Cu2MgTe2 (P-3m1) was studied in r²SCAN, where its energy of formation equals -0.36 eV per atom.